Computed values

We ran rev-vdW-DF2 on Ta((CH3)3CN)(N(CH3)2)3(NH2) adsorbed on N-terminated ε-TaN(10-11) and found that its longest C-N bond length within the adsorbate is 1.48 Å and its C-H bond length within the adsorbate is 1.15 Å.
We ran rev-vdW-DF2 on Ni(CH3CH(CH2)NC(CH3)NCH(CH3)CH3) adsorbed on Al/Ni-terminated NiAl(110) and found that its longest C-N bond length within the adsorbate is 1.49 Å and its Ni-N bond length within the adsorbate is 1.88 Å.
When adsorbed Al(N(CH3)2)(C2H5)2 on the Al-terminated (110) facet of Al3Ti is calculated with rev-vdW-DF2 (remark: some starts fell apart, so it may be short-lived), the longest C-N bond length within the adsorbate is 1.48 Å.
We ran rev-vdW-DF2 on Co(CH3CH(CH2)NC(CH3)NCH(CH3)CH3)(iPr-amd) adsorbed on Co(0001) (iPr-amd: N,N'-diisopropylacetamidinate) and found that its longest C-N bond length within the adsorbate is 1.50 Å and its longest Co-N bond length within the adsorbate is 1.96 Å.